r2SCAN gives an O atom (bonded to 1 In and 2 Ga; 3.12 Å from the defect) at an O vacancy (charge 0; the missing O was bonded to 1 In, 1 Ga and 2 Zn; nearest metals Ga at 1.7 Å, Zn at 1.8 Å, Zn at 2.3 Å, In at 2.4 Å and Zn at 3.2 Å) in amorphous InGaZnO4 (remark: such values missed their lab check; a learned potential made the glass) a quadrupole coupling C_Q of ¹⁷O of 6.11 MHz and a field-gradient asymmetry η of 0.74.